First-principles data

- monoclinic HfO2 (P21/c), interstitial C, net spin 0 μB at charge +4 and 1 μB at charge +3, in a metastable form at charge +4: HISS (remark: one charge is never the lowest (negative U); the host also self-traps holes; such values missed their lab check) Eem^vert (h⁺ capture, initial q = +3) 0.59 eV, vertical optical ionization energy, hole to the valence band, initial charge state +4 5.20 eV